Simulation summary

| compound | space group | system | method | remark | result |
|---|---|---|---|---|---|
| CsO3Cl | P21/m | - | PBEsol | - | lowest optical phonon frequency at Γ (imaginary shown as negative) 29.77 1/cm |
| tetragonal ordered Hg₀.₈Zn₀.₂S | I4̄m2 | ε_[100] = +1%, uniaxial | PBEsol | - | lowest optical phonon frequency at Γ (imaginary shown as negative) 22.09 1/cm |
| tetragonal NaMgAsO₄ | I4̄ | - | PBEsol | - | stiffness matrix element C33 51.97 GPa; stiffness matrix element C44 20.20 GPa; Poisson's ratio (Voigt–Reuss–Hill average) 0.324; vL (polycrystal) 4.900 km s⁻¹; vt (polycrystal) 2.500 km s⁻¹; Debye temperature from elastic wave velocities 336.1 K |
| trigonal InGa₂N₃ | P3m1 | biaxial ε∥ = -1.2%, (0001) plane | GLLB-SC | - | computed VBM–CBM gap 1.21 eV |
| trigonal Ge₂Y₂S₅ | P3̄m1 | - | rVV10 | - | V/N 23.7 Å³ per atom |
| tetragonal V₂Ir₃Al | P4/mmm | - | SCAN | - | electronic density of states near the Fermi level (within about 0.4 eV) 0.720 states/eV per atom |
| rock-salt TaC | Fm-3m | -1.5% biaxial strain in the (110) plane | r2SCAN | - | electronic density of states near the Fermi level (within about 0.2 eV) 0.293 states/eV per atom; Fermi-surface average of vF 10.05 10⁵ m/s; E(ε) − E(0) 10.53 meV per atom; direction-averaged in-plane stress σip (positive for tension) -10.66 GPa |
| cubic LiZrRhGe | F4̄3m | - | WC | doubtful | electron effective mass 4.84 mₑ |
| orthorhombic K₂Pt₃Se₄ | Fmmm | - | SevenNet-l3i5 (machine-learned potential) | - | E_f -0.68 eV per atom |
| Hf2WAl3 | R-3m | - | SG4 | - | stiffness matrix element C33 289.7 GPa; stiffness matrix element C44 112.7 GPa; Poisson's ratio (Voigt–Reuss–Hill average) 0.230; vL (polycrystal) 5.359 km s⁻¹; vt (polycrystal) 3.175 km s⁻¹; Debye temperature from elastic wave velocities 405.4 K |
| rhombohedral barium bismuthate | - | - | LAK | doubtful: it includes the strain energy of another functional's geometry | E_f -2.01 eV per atom |
| cubic Al₂RuPd | Fm3̄m | - | r2SCAN | - | V/N 13.5 Å³ per atom |
| Sc2Te2Se | Cc | +1.5% shear strain between [010] and [001] | PBEsol | - | lowest optical phonon frequency at Γ (imaginary shown as negative) 54.45 1/cm |
| trigonal Cd₃MgS₂Se₂ | P3m1 | - | HSE06 | - | computed VBM–CBM gap 2.06 eV |
| tetragonal Ni₅Cu | P4/mmm | - | BEEF-vdW | - | E_f 0.02 eV per atom |
| hexagonal AuCuAl₂O₄ | P6̄m2 | - | PET-MAD-S 1.6 (machine-learned potential) | - | arithmetic mean of the Voigt and Reuss shear moduli 83.36 GPa; Young's modulus (Voigt–Reuss–Hill average) 216.0 GPa; stiffness matrix element C11 303.9 GPa; stiffness matrix element C12 87.72 GPa; stiffness matrix element C13 82.93 GPa; stiffness matrix element C33 507.6 GPa |
| rhombohedral In₂Al₅Sb₇ | R3m | using the In₂Ga₅Sb₇ cell parameters | PBEsol | - | average nearest-neighbor distance 2.678 Å; mean bond length between the Al site and its 4 nearest neighbours 2.675 Å |
| rhombohedral ordered InAs₀.₈Sb₀.₂ | R3m | - | r2SCAN | - | a 4.383 Å; cell parameter along the c axis 53.74 Å; density ρ 5.546 g/cm³; average nearest-neighbor distance 2.660 Å |
| GaGeSb | R-3m | - | HSE03 | - | electronic density of states near the Fermi level (within about 0.2 eV) 0.042 states/eV per atom |
| K2MgCl2I2 | I4/mmm | - | SevenNet-0 (machine-learned potential) | - | V/N 33.4 Å³ per atom |
| Nb3AlCN | P-3m1 | - | PBEsol | - | V/N 13.0 Å³ per atom |
| tetragonal ordered Cd₀.₅Hg₀.₅S | P4̄m2 | - | LDA | doubtful: it includes the strain energy of another functional's geometry | ΔH_mix relative to CdS (F4̄3m) and HgS (F4̄3m) 3.189 meV per atom |
| Lu2PtAl3 | R-3m | on the lattice of La2PtAl3 | r2SCAN | - | average nearest-neighbor distance 2.963 Å; mean bond length between the Lu site and its 16 nearest neighbours 3.344 Å |
| cubic La₂AuGe | Fm3̄m | - | SevenNet-l3i5 (machine-learned potential) | - | lowest optical phonon frequency at Γ (imaginary shown as negative) 48.83 1/cm |